bimolecular oxidative-addition reaction between Rh(CH$_2$CHCH$_2$)(CO)(g) and HF(g) producing RhH(CH$_2$CHCH$_2$)F(CO)(g); PW6B95-D3(BJ)//ωB97X-D3(BJ) (remark: the same calculation in ωB97M-V missed its lab check on transition metals' reaction enthalpies); reaction enthalpy at 298 K -6.1 kJ/mol
GaAs (gallium arsenide), Fe at an interstitial site (Fe$_{\mathrm{i}}$), ground-state configuration in each charge state; HSE; relaxation volume (charge +2, Fermi level at the valence band top) 17.1 Å³; relaxation volume (charge +2, Fermi level at the conduction band bottom) 54.6 Å³; slope of the formation energy with tensile biaxial strain in the (001) plane (charge +2, Fermi level at the valence band top) -89 meV/%; slope of the formation energy with tensile strain under uniaxial stress along [110] (charge +2, Fermi level at the valence band top, minimum over orientations) -46 meV/%; slope of the formation energy with tensile strain under uniaxial stress along [110] (charge +2, Fermi level at the valence band top, maximum over orientations) -41 meV/%
GaN (gallium nitride), Si–Al defect pair (SiGa–AlGa), charge +1, Cs symmetry, local vibrational mode: the 9th highest of 9 found about its light atoms, in a phonon gap; r²SCAN (remark: its lab check passed, but had no case like this; further local modes may be missing); isotope shift of the harmonic wavenumber (³⁰Si in place of ²⁸Si at the defect's Si) -2.6 cm-1
reaction SiH3CH3* → SiH2CH3* + H* on Si-terminated MnP-type RhSi(011) (axes b < a < c) precovered with 8.8 CH3 per nm², surface cell area 1.58 nm²; optB88-vdW//rev-vdW-DF2 (remark: the same calculation in rev-vdW-DF2 missed its lab check on clean surfaces' barriers; the layer has a lower arrangement that the search missed; the barrier may be too high, as the path starts above the reactants' lowest state; counts from the reactant's rearranged layer; the top may be too high, as its layer is in a higher form than the reactant's; the search may have missed a lower arrangement of the layer; it binds differently on the clean surface); energy of the transition state less that on the clean surface, both relative to the gas 1.46 eV
Ru(tmm)(CO)3 adsorbed on Ru(10-15) precovered with 8.9 CO per nm², 1.69 nm² cell, tmm: trimethylenemethane; rev-vdW-DF2 (remark: this method missed its lab check on clean surfaces; an adsorbed state may be short-lived; it may split as it lands); change in adsorption energy from the clean surface (positive if weaker) 2.03 eV
CHCHCCHC/HfSi(210) adsorption system (Si-terminated surface, crystal axes chosen so that b < c < a); rev-vdW-DF2 (remark: this method missed its lab check); formation energy (against CH4(g) and H2(g)) 5.45 eV
MgO (magnesium oxide), Ga–B defect pair (GaMg–BMg), charge +1, spin 1/2, about Cs symmetry, nucleus: O with 1 B at 1.53 Å and 5 Mg at 2.09 to 2.40 Å, 1.53 Å from the atom with the most spin, mean of 2 alike; PBEsol on HSE06 geometries (remark: this charge is never the stable one); isotropic ¹⁷O hyperfine coupling a -70.6 MHz; axial ¹⁷O hyperfine coupling b (A∥ = a + 2b) -4.77 MHz; quadrupole coupling eQVzz/h of ¹⁷O -4.22 MHz; net spin on the atom (in its Voronoi cell) 0.039 electrons
low-cristobalite SiO$_2$ (101) facet terminated by single silanols at 4.9/nm², C atom (in C8H17CoN2; bonded to 3 H and C; C-C 1.50 Å) of the adsorbed product of the step O-H* + Co(iPr-amd)2 → O-Co(iPr-amd)* + HiPr-amd (iPr-amd = N,N'-diisopropylacetamidinato), surface concentration Γ = 0.61 nm⁻²; PBEsol ΔSCF on r2SCAN+rVV10 geometries (remark: its lab check passed, but had no case like this; the product may have lower forms); core-level C 1s binding energy (from the vacuum level of the adsorbate-free surface, calibrated to one measured line) 290.90 eV
gas-phase abstraction SiH(N(CH3)2)3 + CH3 → Si(N(CH3)2)3 + CH4; r2SCAN-D4//ωB97X-D3(BJ); reaction enthalpy at 298 K -47.1 kJ/mol
first transition state in the aqueous cleavage of the B-O bond of B(OH)F-OSi(OH)3 (a cluster model of borosilicate glass) by H3PO4 with H3O⁺, 3 further explicit waters, etchant at 1 mol/L, its parts already together, associative path; at this point: B-O forms; B3LYP-D4/C-PCM; B-O distance (bond to the leaving group) 1.375 Å; magnitude of the imaginary frequency 156 cm-1; B-O distance (forming bond) 2.059 Å; angle between the forming bond and the bond to the leaving group 101 degrees
reaction Ir(CH2CHCHCH2)(Cp)* → Ir(CH2CHCCH2)(Cp)* + H* on Ir(211) precovered with 1.6 (Cp) per nm², surface cell area 1.82 nm²; RPBE//rev-vdW-DF2; activation barrier from the adsorbed reactant 0.67 eV; energy of the transition state relative to the gas-phase reactant -0.81 eV
gas-phase abstraction Ni(Me-amd)2 + OH → Ni(CH3NC(CH2)NCH3)(Me-amd) + H2O, Me-amd: N,N'-dimethylacetamidinate; ωB97M-V//ωB97X-D3(BJ) (remark: this method missed its lab check on transition metals' reaction enthalpies); reaction enthalpy at 298 K -82.0 kJ/mol; Gibbs energy of reaction at 100 °C and 1 bar -88.8 kJ/mol; Gibbs energy of reaction at 200 °C and 1 bar -90.8 kJ/mol; Gibbs energy of reaction at 300 °C and 1 bar -93.0 kJ/mol; Gibbs energy of reaction at 400 °C and 1 bar -95.1 kJ/mol
isolated Al adatom at the B-type step (triangular microfacet) on Hf(0001); GGA-PBEsol (remark: the same calculation in r2SCAN+rVV10 missed its lab check on metal adatoms); adsorption energy at the step's foot, from the free atom (negative if bound) -4.499 eV
4H-silicon carbide [#186], vacancy–B defect pair (VC–BSi), 4H, q = 0, Cs symmetry; r²SCAN; mean distance from B to 3 C neighbours (for the defect's B) 1.639 Å; net spin moment 1 μB
cubic BN (F-43m) with C on 3.12% of the N sites (2.7×10²¹ cm⁻³), periodic array of neutral dopants, at the undoped r2SCAN lattice, site symmetry -43m, no spin-orbit coupling; TASK on r2SCAN geometries (remark: not checked against measurements; another form is close in energy, and other methods may prefer it); band velocity relative to the undoped band's (corrected for the array's band folding, at the Fermi surface) 0.93; spectral weight kept by the unfolded band (at the Fermi surface) 71 %; share of the band on C (at the Fermi surface) 14 %; share of the band on the replaced atom before doping (at the Fermi surface) 2.7 %
Ta (tantalum) [#229], randomly distributed substitutional W on Ta sites, concentration of 25.0 per 100 host sites; LDA on PBEsol geometries; density of states at the Fermi level 0.98 states/(eV atom)
hydroxylated m-HfO$_2$(001) surface at a bridging OH coverage of 7.6 nm⁻², band of the bend of OH bonded to two Hf (the 3rd highest in wavenumber of 3 such; 3 modes per cell) at the reacting site before the step O-H* + MoO2Cl2 → O-MoO2Cl* + HCl, cell area 1.1 nm²; GGA-PBEsol (remark: such values missed their lab check in r2SCAN+rVV10; less sure, as it couples to atoms that were held); harmonic wavenumber (intensity-weighted mean) 699 cm-1
low-density non-crystalline InGaZnO$_4$ (mass density 5.24 g/cm³), O atom (neighbours Zn at 1.89 Å (which has 4 O), Zn at 1.99 Å (4 O), In at 2.08 Å (5 O)), non-defective cell, melt-quench realization 6, spectrum broadened by 1 eV, photon energies calibrated using the experimental ZnO peak; r2SCAN with a full core hole (remark: not checked against measurements; a learned potential made the glass); peak cross-section of the O K-edge absorption (1st of 2 peaks) 0.93 Mb; peak cross-section of the O K-edge absorption (2nd of 2 peaks) 0.57 Mb
Hf(NH)Br$_3$(ad) → Hf(HBr)NBr$_2$(ad) on HfN(100) (Hf/N-terminated); rev-vdW-DF2; N-H distance in the transition state (breaking bond) 3.19 Å; Br-H distance in the transition state (forming bond) 1.44 Å; magnitude of the transition state's imaginary frequency (rigid slab) 150 cm-1; net Bader charge on the adsorbate in the transition state -0.89 e; zero-point correction to the forward barrier -0.10 eV
amorphous multicomponent oxide with In, Ga and Zn cations in a mole ratio of 2:1:3, O atom (neighbours Zn at 1.93 Å (which has 4 O), Zn at 1.96 Å (5 O), Zn at 1.99 Å (4 O), Zn at 2.06 Å (4 O)), non-defective cell, melt-quench realization 5, spectrum broadened by 1 eV, photon energies calibrated using the experimental ZnO peak; r2SCAN with a full core hole (remark: not checked against measurements; a learned potential made the glass); peak cross-section of the O K-edge absorption (1st of 3 peaks) 1.16 Mb; peak cross-section of the O K-edge absorption (2nd of 3 peaks) 1.18 Mb; peak cross-section of the O K-edge absorption (3rd of 3 peaks) 0.38 Mb
HfZrO4 [Pc], F on O's site next to Ta on Hf's site, polar orthorhombic phase, Hf and Zr in alternate (001) planes, charge -1, spin 1/2, on the O site with 2 Hf and 2 Zr at a mean 2.19 Å, about C1 symmetry, nucleus: F with 2 Zr at 2.16 to 2.33 Å, 1 Hf at 2.21 Å and 1 O at 2.47 Å, part of the defect, 3.08 Å from the atom with the most spin; r2SCAN on HSE06 geometries (remark: this charge is never the stable one; in a test radical the isotropic part was over 25% off the all-electron value); isotropic ¹⁹F hyperfine coupling a 16.9 MHz; axial ¹⁹F hyperfine coupling b (A∥ = a + 2b) 3.69 MHz
gaseous HfF(NMe2)3, name: tris(dimethylamido)fluorohafnium; binary-encounter-Bethe (BEB) theory on G0W0 levels//ωB97X-D3(BJ) (remark: not checked against measurements); peak total electron-impact ionization cross section 31.6 Å²; electron energy at the peak of the ionization cross section 76 eV
dissociation of SiH$_3$Cl* into SiH$_3$* and Cl* on the Si-terminated C54 TiSi$_2$(111) surface precovered with 5.9 I atoms/nm², surface cell area 1.36 nm²; optB88-vdW//rev-vdW-DF2 (remark: not checked against measurements; the surface itself rearranges; the layer has a lower arrangement that the search missed); reaction energy (each species adsorbed separately) -0.03 eV
amorphous multicomponent oxide with In, Ga and Zn cations in a mole ratio of 3:1:2, In atom (bonded to 6 O; 3.71 Å from the defect) at an O vacancy with one H 2.3 Å away (charge -1; as H on metal; the missing O was bonded to 3 In and 1 Ga; the metals nearest to the vacant site are Ga at 1.8 Å, In at 2.1 Å, In at 2.3 Å, In at 2.7 Å and Zn at 3.0 Å); r²SCAN (remark: not checked against measurements; a learned potential made the glass; the structure isn't a minimum in HSE06; it may ionize in a larger cell; metals trap two of the electrons, and in HSE06 such forms are almost never as stable as charge +1; without the cell's charged background, about 0.2 eV higher per unit of positive charge; with the core hole its sign may differ); initial-state In 1s binding-energy shift (relative to its element's mean in the defect-free film) -0.04 eV; initial-state In 1s binding-energy shift (relative to the same atom without the defect) 0.10 eV
non-crystalline Ga-Zn oxide of metal composition Ga:Zn = 1:2, O atom (bonded to 1 Ga and 2 Zn; 2.67 Å from the defect) at interstitial H (charge -1; as H on metal; nearest metals Zn at 1.6 Å, Zn at 1.7 Å, Ga at 2.5 Å, Zn at 2.9 Å and Zn at 2.9 Å); r²SCAN (remark: not checked against measurements; a learned potential made the glass; usually not the lowest form at this charge; includes a lasting rearrangement of the glass; without the cell's charged background, about 0.2 eV higher per unit of positive charge; with the core hole its sign may differ); initial-state O 1s binding-energy shift (relative to its element's mean in the defect-free film) -0.24 eV; initial-state O 1s binding-energy shift (relative to the same atom without the defect) -0.07 eV
h-BN [P63/mmc], O on N's site next to Si on B's site, at the measured lattice, charge +1, spin 1/2, about Cs symmetry, nucleus: N with 2 B at 1.43 to 1.44 Å and 1 Si at 1.68 Å, 1.68 Å from the atom with the most spin, mean of 2 alike; HSE; net p spin on the atom (in its PAW sphere) 0.044 electrons
RuH2(PF3)4 adsorbed on Al-terminated RuAl(100) precovered with 2.5 CH3 per nm², 1.61 nm² cell; rev-vdW-DF2 (remark: an adsorbed state may be short-lived); net Bader charge on the adsorbate -0.25 e; work function change on adsorption -0.34 eV; highest harmonic wavenumber of the adsorbate 1911 cm-1
amorphous multicomponent oxide with In, Ga and Zn cations in a mole ratio of 1:4:1, Ga atom (bonded to 4 O; to 5 O without the defect; 2.19 Å from the defect) at an O vacancy holding two H (charge +2; as one H on metal and a hydroxyl; the missing O was bonded to 2 Ga and 1 Zn; nearest metals Ga at 1.9 Å, Ga at 2.2 Å, Zn at 2.6 Å, Ga at 3.0 Å and Ga at 3.6 Å); r²SCAN (remark: such values missed their lab check; a learned potential made the glass); quadrupole coupling C_Q of ⁷¹Ga -32.7 MHz; field-gradient asymmetry η 0.69
diamond-cubic Ge [Fd-3m], Cu on Ge's site, at the measured lattice, charge -2, spin 1/2, about Cs symmetry, nucleus: Ge with 4 Ge at 2.45 Å, 4.09 Å from the atom with the most spin, mean of 3 alike; r2SCAN on HSE06 geometries (remark: probably depends on the cell's size; sensitive to the k-mesh; the isotropic part lacks core polarization); isotropic ⁷³Ge hyperfine coupling a -5.29 MHz; axial ⁷³Ge hyperfine coupling b (A∥ = a + 2b) -1.19 MHz
free-standing ($\bar{1}$11) slab of monoclinic (P21/c) Hf$_{0.5}$Zr$_{0.5}$O$_2$ with 6 cation layers, alternating Hf and Zr layers, bare, 1 Be and 1 V_O per 44 Å² cell with Be substituted for Hf, dopants in the second cation layer; LDA on r2SCAN+rVV10 geometries (remark: the same calculation in r2SCAN+rVV10 missed its lab check; includes a move of the O vacancy to the surface); segregation energy from the film's middle (negative if favorable) -0.760 eV per Be
Zn$_4$SeS$_3$ [#215], S-site Cl (ClS), ordered alloy; DD-RSH-CAM; distance from the Cl atom to its nearest neighbour, Zn (charge +1) 2.54 Å; displacement of the Cl atom from the lattice site (charge +1) 0.00 Å; distance from the Cl atom to its nearest neighbour, Zn (charge -1) 2.30 Å; displacement of the Cl atom from the lattice site (charge -1) 0.86 Å
non-crystalline Ga-Zn oxide of metal composition Ga:Zn = 2:1, O atom (bonded to 1 Ga and 3 Zn; 3.76 Å from the defect) at interstitial H (charge +1; as a hydroxyl; nearest metals Ga at 2.3 Å, Zn at 2.6 Å, Zn at 2.6 Å, Ga at 3.1 Å and Zn at 3.1 Å); HSE06 on r2SCAN geometries (remark: such values missed their lab check; a learned potential made the glass); quadrupole coupling C_Q of ¹⁷O 4.03 MHz